DFT results

compound & space group & case & functional & remark & result \\
\hline
TiN (100), bare & - & MoCl5 adsorbed on a full inhibitor layer of hexafluoroacetylacetone (enol) (bound by Hhfac → C5HO2F6* + ½ H2; 2.8 per nm²), in-plane cell area 1.78 nm², pressure of the gas 10 Pa & transition-state theory on r²SCAN+rVV10 & not checked against measurements; the adsorbed precursor is ionized, so this holds only at about one per cell; with estimated vibrations & log10 of the equilibrium fractional coverage by the intact molecule, ignoring reactions (400 °C) -7.6 \\
CO$_{2}$ on Rh(111) with 6.0 preadsorbed CO per nm² & - & surface cell area 1.01 nm² & rev-vdW-DF2 & - & net Bader charge on the adsorbate 0.00 e; work function change on adsorption -0.19 eV; highest harmonic wavenumber of the adsorbate 2340 cm-1 \\
polar o-ZrO$_{2}$ with 6.25% of the cations replaced by Y and 1.56% of the O sites left vacant as compensation & - & (001) film with ε$_{xx}$ = ε$_{yy}$ = 0% in the film plane, one Zr$_{30}$Y$_{2}$O$_{63}$ SQS supercell, homogeneous reversal via space group Pbcm, O atoms traversing the cation planes & LDA & the same calculation in r2SCAN+rVV10 missed its lab check; real films switch at far lower fields & intrinsic coercive field from the path's steepest slope (forward) 16.3 MV/cm; intrinsic coercive field from the path's steepest slope (backward) 15.3 MV/cm \\
Cl on O's site in amorphous In-Ga oxide (In:Ga = 1:5) & - & at an O site originally bonded to Ga at 1.87 Å, Ga at 1.89 Å, In at 2.13 Å & r²SCAN & a learned potential made the glass; not checked against measurements; one site in one model; includes a lasting rearrangement of the glass & transition level below conduction band (+1/-1) -0.56 eV \\
InGaZnO4 & P2/m & N on O's site, Ga and Zn ordered in rows, charge +1, spin 1, on the O site with 2 Ga and 2 Zn at a mean 1.99 Å, about Cs symmetry & PBEsol on HSE06 geometries & this charge is never the stable one & net spin on all the Ga atoms 0.00 electrons; net spin on all the In atoms 0.00 electrons; net spin on all the N atoms 1.25 electrons; net spin on all the O atoms 0.60 electrons; net spin on all the Zn atoms 0.15 electrons \\
hydroxylated m-ZrO$_{2}$($\bar{1}$11) with 4.5 bridging OH/nm² & - & HfCl4 adsorbed, in-plane cell area 1.33 nm², pressure of the gas 10 Pa & transition-state theory on r²SCAN+rVV10 & not checked against measurements; includes a rearrangement of the surface & log10 of the equilibrium fractional coverage by the intact molecule, ignoring reactions (250 °C) 0.0 \\
wurtzite gallium mononitride & - & $\mathrm{Nb_{Ga}}$ center, μ$_{tot}$(q = +1) = 1 μB, μ$_{tot}$(q = 0) = 2 μB & r²SCAN & one charge would lose its carrier to a band; this method missed its lab check & transition level above valence band (+1/0) 2.51 eV; transition level below conduction band (+1/0) -0.15 eV \\
La$_{2}$MgCu$_{2}$ & P4/mbm & at the r2SCAN equilibrium geometry & r²SCAN+SOC & - & product ρλ of resistivity and mean free path (constant mean free path, along a) 17.5 ×10⁻¹⁶ Ω m²; product ρλ of resistivity and mean free path (constant mean free path, along c) 15.2 ×10⁻¹⁶ Ω m²; product ρλ of resistivity and mean free path (constant mean free path, from the conductivity's mean over directions) 16.7 ×10⁻¹⁶ Ω m² \\
gas-phase abstraction Ir(MeCp)(cod) + CH3 → Ir(cyclo[CH2CH2CHCHCH2CHCHCH])(MeCp) + CH4 & - & cod: 1,5-cyclooctadiene & ωB97X-D3(BJ) & - & Hirshfeld charge on the Ir in the first product 0.19 e; C-H distance (new bond in the second product) 1.10 Å; C-H Mayer bond order (new bond in the second product) 1.00; Hirshfeld charge on the C in the second product -0.17 e \\
interstitial hydrogen in amorphous indium zinc oxide (In:Zn = 1:3) & - & mean across samples, E$_{F}$ at CBM, reservoir ½H$_{2}$ & DD-PBE0 & a learned potential made the glass; the activation energy is too high, to judge by measurements & lowest formation energy plus long-range migration barrier (charge +1) 0.36 eV \\
an isolated pair of neutral Ti and Ge atoms & - & lowest electronic state found, head-on collision, by centre-of-mass energy & scalar-relativistic Hartree-Fock & not checked against measurements & distance of closest approach (at 1 eV) 2.076 Å; distance of closest approach (at 3 eV) 1.922 Å; distance of closest approach (at 10 eV) 1.600 Å; distance of closest approach (at 30 eV) 1.309 Å; distance of closest approach (at 100 eV) 1.018 Å; distance of closest approach (at 300 eV) 0.761 Å \\
single Ni atom on free-standing monolayer 1H-WSe$_{2}$ with a single W vacancy & - & - & HSE06+rVV10 on r²SCAN+rVV10 geometries & the same calculation in r2SCAN+rVV10 missed its lab check & binding energy (at its deepest site, against the free atom, positive if bound) 6.42 eV; energy relative to an adatom on the pristine sheet (at its deepest site) -4.64 eV \\
Al–ligand bond cleavage on Al-terminated Al$_{3}$Ta(110) (Al(CH$_{3}$CH(CH$_{2}$)CH$_{3}$)F* → AlF* + CH$_{3}$CH(CH$_{2}$)CH$_{3}$*) & - & - & optB88-vdW//rev-vdW-DF2 & this method puts whole depositions too far uphill & reaction energy (each species adsorbed separately) 0.81 eV \\
diamond cubic elemental silicon & - & $\mathrm{Vac_{Si}}$–$\mathrm{B_{Si}}$, charge 0, spin 1/2, about Cs symmetry, nucleus: Si with 3 Si at 2.34 Å, with the most spin & PBEsol on HSE06 geometries & - & net spin on the atom (in its Voronoi cell) 0.377 electrons \\
amorphous indium gallium zinc oxide (In:Ga:Zn = 4:1:1 in atomic ratio) with interstitial hydrogen & - & number of atoms: 174, sample index: 7 & r²SCAN & a learned potential made the glass; not checked against measurements; the RPA puts such levels lower in energy; corrected for the glass's own relaxation & transition level below conduction band (+1/-1, between each charge's most stable site, counting only the hydride at -1) -1.15 eV; transition level below conduction band (+1/-1, between each charge's most stable site) -0.89 eV \\
In,Ta-codoped polar orthorhombic HfO$_{2}$ (Pca2₁) with 3.12% In and 3.12% Ta on the cation sites & - & cell and ions relaxed to zero stress, single Hf$_{30}$InTaO$_{64}$ SQS cell & r²SCAN+rVV10 & - & volume per cation site 33.10 Å³; mean polar displacement of the anions from their fluorite sites 0.286 Å \\
wurtzite AlN with B on 16.7% of the cation sites & - & (0001) film at -2% biaxial strain, one quasi-random Al40B8N48 cell & r²SCAN+rVV10 & - & effective coordination number of Al 4.0; mean bond length of Al 1.858 Å; effective coordination number of B 3.8; mean bond length of B 1.626 Å; effective coordination number of N 3.6; mean bond length of N 1.794 Å \\
t-Hf$_{0.5}$Zr$_{0.5}$O$_{2}$:Ho (P42/nmc) with 6.25% Ho on the cation sublattice and 1.56% charge-compensating V_O on the O sublattice & - & cell and ions relaxed to zero stress, single Hf$_{15}$Zr$_{15}$Ho$_{2}$O$_{63}$ SQS cell & r²SCAN+rVV10 & - & mean Born effective charge of Ho 3.99 e; mean Born effective charge of Hf 5.28 e; mean Born effective charge of Zr 5.40 e; mean Born effective charge of O -2.67 e \\
SiHI/IrSi(011), Si-terminated, axes b < a < c & - & - & RPBE//rev-vdW-DF2 & the same calculation in rev-vdW-DF2 missed its lab check & formation energy (against SiH4(g), HI(g) and H2(g)) -1.73 eV \\
ZrO$_{2}$:Ge (Pca2₁, Ge on 6.25% of cation sites) & - & film orientation (111), +2% biaxial strain, Zr$_{30}$Ge$_{2}$O$_{64}$ simulation cell, one quasi-random structure & r²SCAN+rVV10 & the polar phase is strongly distorted & density 5.881 g/cm³; effective polar phonon frequency 266 cm-1 \\
rutile TiO2 with 1 Ba for Ti and 2 interstitial H in 16 formula units & - & lowest arrangement found, stress-free, space group P1, the ideal rutile cell's axes a ≤ b, single domain at 0 K and fixed strain & PBEsol & the same calculation in r2SCAN+rVV10 missed its lab check; the rutile cell is partly reconstructed; the rutile cell can't hold a distortion that may lower it; the cell is polar, so this may be a frozen ferroelectric's response; undoped rutile TiO2 comes out much too soft & permittivity between fields of ±1 MV/cm (along c) 110; polarization induced by 1 MV/cm (along c, in the stiffer sense) 9.51 μC/cm²; energy density stored at 1 MV/cm (along c, in the stiffer sense) 4.71 J/cm³; polarization induced by 1 MV/cm (along c, in the softer sense) 9.77 μC/cm²; energy density stored at 1 MV/cm (along c, in the softer sense) 4.89 J/cm³ \\
an N dangling bond (backed by two Si) near the interface of Si3N4 on Si(001) & - & 3.3 Å into the amorphous Si3N4 from interface 1, total charge 0, reaction: N-H + H′2 → N-H′ + HH′ & RPBE & one path at one site in one model; not checked against measurements & forward barrier 2.81 eV; reverse barrier 3.09 eV; reaction energy (final less initial state) -0.28 eV \\
amorphous In-Ga-Zn-O (In:Ga:Zn = 2:2:1) & - & Ga atom (bonded to 4 O; 3.72 Å from the defect) at interstitial H (charge -1; as H on metal; nearest metals In at 1.8 Å, In at 2.1 Å, Ga at 3.3 Å, Zn at 3.4 Å and In at 3.6 Å) & HSE06 on r²SCAN geometries & such values missed their lab check; a learned potential made the glass; usually not the lowest form at this charge & quadrupole coupling C_Q of ⁷¹Ga -14.0 MHz \\
Hf on S's site in free-standing monolayer 2H-WS2 & - & - & r²SCAN+rVV10+SOC & such values missed their lab check & transition level above valence band (+1/0) -0.02 eV; transition level below conduction band (+1/0) 1.73 eV; transition level relative to the vacuum level (+1/0) -5.74 eV; transition level above valence band (0/-1) 2.16 eV; transition level below conduction band (0/-1) -0.45 eV; transition level relative to the vacuum level (0/-1) -3.56 eV \\
the gas-phase reaction AlMe2(NHiPr) → AlHMe2 + HN=CMe2 & - & - & transition-state theory on CCSD(T)//PBE0-D3(BJ) & not checked against measurements; the saddle lies below the separated products & log10 of the high-pressure rate constant in s⁻¹ (200 °C) -3.1; log10 of the high-pressure rate constant in s⁻¹ (300 °C) -0.2; log10 of the high-pressure rate constant in s⁻¹ (400 °C) 1.8 \\
α-quartz silicon(IV) oxide & - & $\mathrm{C_{Si}}$–$\mathrm{Al_{Si}}$, charge 0, spin 1/2, about C1 symmetry, nucleus: Al with 4 O at 1.70 to 1.84 Å, part of the defect, 3.62 Å from the atom with the most spin & DD-PBE0 on HSE06 geometries & the isotropic part lacks core polarization & isotropic ²⁷Al hyperfine coupling a -0.18 MHz; axial ²⁷Al hyperfine coupling b (A∥ = a + 2b) 0.45 MHz \\
Sn(NH$_{2}$)$_{3}$⁺ + H + 2e⁻ channel in electron ionization of gaseous SnH(NH$_{2}$)$_{3}$ & - & - & r²SCAN-D4//ωB97X-D3(BJ) & not checked against measurements; a structure keeps a stray imaginary mode & thermochemical threshold energy at 0 K 9.53 eV \\
GeAsSe & Pnna & $\mathrm{C_{i}}$ center, dopant-favourable growth limit, μ_C − μ_C(elemental) = 0 eV & r²SCAN+rVV10 with HSE06 band edges & a lower state may be missing; not checked against measurements & formation energy with Fermi level in mid gap 3.27 eV \\
(Y,Ga):Hf$_{0.5}$Zr$_{0.5}$O$_{2}$, tetragonal P42/nmc, 6.25% Y plus 6.25% Ga cation-site substitution with compensating vacancies on 3.12% of O sites & - & cell and ions relaxed to zero stress, single Hf$_{14}$Zr$_{14}$Y$_{2}$Ga$_{2}$O$_{62}$ SQS cell & HSE06 on r²SCAN+rVV10 geometries & not checked against measurements & highest filled level relative to the polar Pca21 phase's (aligned at the anions) -0.07 eV; lowest empty level relative to the polar Pca21 phase's (aligned at the anions) 0.48 eV \\
hydroxyl-terminated wurtzite ZnO(0001) with bridging OH at a surface density of 5.6 nm⁻² & - & surface O atom (bonded to Zn, and to Mo of the adsorbate; 0.6 Å above the adsorbate-free surface's top heavy atom) beside the adsorbed product of the step O-H* + MoO2Cl2 → O-MoO2Cl* + HCl, at a coverage of 0.92/nm² & HSE06 ΔSCF on r²SCAN+rVV10 geometries & its lab check passed, but had no case like this; the slab has an unscreened polarization field; the slab's own field lowers the top's lines by roughly 0.2 eV against the substrate's; the product may have lower forms & core-level O 1s binding energy (from the vacuum level of the adsorbate-free surface, calibrated to one measured line) 533.64 eV; core-level O 1s binding-energy shift (relative to the substrate's own line) 0.53 eV \\
amorphous In-Ga-Zn-O (In:Ga:Zn = 1:1:2) & - & In atom (with a share of the trapped electrons; neighbours O at 2.20, 2.21, 2.31, 2.34 and 2.39 Å; nearest metal Zn at 2.95 Å; 2.98 Å from the defect) at interstitial H (charge -1; as a hydroxyl; nearest metals Zn at 2.4 Å, Zn at 2.4 Å, Zn at 2.5 Å, Ga at 2.8 Å and In at 3.0 Å) & r²SCAN & not checked against measurements; a learned potential made the glass; it may ionize in a larger cell; metals trap two of the electrons, and in HSE06 such forms are almost never as stable as charge +1; without the cell's charged background, about 0.2 eV higher per unit of positive charge; with the core hole its sign may differ & initial-state In 1s binding-energy shift (relative to its element's mean in the defect-free film) 0.41 eV; initial-state In 1s binding-energy shift (relative to the same atom without the defect) 0.08 eV \\
beta-Si3N4 & P63/m & Nb on Si's site, net spin 1 μB at charge 0 and 2 μB at charge -1 & HISS & this method missed its lab check & transition level above valence band (0/-1) 4.34 eV; transition level below conduction band (0/-1) 2.29 eV \\